DFT results

According to DFT-HSE06, the (010) Sr4Ca3Au2 surface (C2/m) (d_slab = 6.2 Å) has a DOS near E_F (about ±0.2 eV) of 0.817 states/eV per atom.

According to r²SCAN+D3(BJ)-ATM, neutral Vac_Sn (4-fold site) in Rh3Sn7 (Im-3m) (40-atom host supercell) has a DOS near E_F (about ±0.4 eV) of 0.338 states/eV per atom.

At the DFT-r2SCAN level, Tl_Al in Au5Ag4Al (P4/mmm) (on 1 of 4 sublattice sites) shows a DOS near E_F (about ±0.4 eV) of 0.265 states/eV per atom.

According to DFT-PBEsol, Mn_Ni (next to 12 Ni) in Ni7Sn (Fm-3m) (on 1 of 28 sublattice sites) has an energy of substitution of -0.49 eV.

According to PET-OMAD-S (machine-learned potential), AgCd2GaS4 (I-42m) has a modulus of rigidity (Hill average) of 19.54 GPa, a polycrystalline Young's modulus (Hill) of 53.15 GPa, a single-crystal elastic constant C11 of 80.00 GPa, a single-crystal elastic constant C12 of 56.64 GPa, a single-crystal elastic constant C13 of 55.40 GPa and a single-crystal elastic constant C33 of 76.57 GPa.

At the DFT-PBEsol level, MgAl2Se2Te2 (C2) shows a theoretical energy band gap of 1.91 eV.

According to DFT-HSE06, the (100) sodium zinc arsenate surface (I-4) (d_slab = 10.2 Å) has an EA of 3.68 eV.

According to PBEsol+DMFT, the (001) surface of CoNi2Se4 (C2/m) (5.3 Å film) has a largest persistent d-electron local moment in the paramagnet of 0.161 Bohr magnetons, a highest instantaneous on-site magnetic moment of the d electrons of 1.432 Bohr magnetons and a quasiparticle mass enhancement of 1.297.

At the SOGGA level, Ti2Nb2MoNi (P4mm) shows a DOS near E_F (about ±0.4 eV) of 1.067 states/eV per atom and a Ti4MoNi–Nb4MoNi mixing energy (P4/mmm endmembers as reference) of -18.15 meV atom⁻¹.

According to DFT-HSE06, the (010) AgCoF4 surface (Cmmm) (d_slab = 10.9 Å) (remark: not the ground state) has a maximum local spin moment of 3.269 Bohr magnetons.

According to DFT-HSE06, the (001) ZrSi2O6 surface (C2/c) (d_slab = 7.6 Å) has an EA of 2.36 eV.

According to HSE06+D3(BJ), a sheet of NbO2I (Pnma) (2 monolayers) has a theoretical minimum direct energy gap of 1.932 eV.

According to SevenNet-l3i5 (machine-learned potential), CrRh4 (I4/m) has a V/N of 13.9 Å^3/atom.

According to rVV10, a sheet of Ti2PdS6 (P-1) (1 ML) has an EA of 5.38 eV.

According to r²SCAN+rVV10, Al substituting for Ge (site 2 of 2) in MnFe2Ge3 (Cmmm) (1 in 18) has a DOS near E_F (about ±0.4 eV) of 0.511 states/eV per atom, a spin polarization P close to the Fermi level of 11.71 %, a net spin magnetisation per cell of 37.69 Bohr magnetons and a maximum local spin moment of 2.725 Bohr magnetons.

According to DFT-r2SCAN, ordered Ba0.5Sr2.5InGaSn2 (C2) has a theoretical energy band gap of 0.00 eV.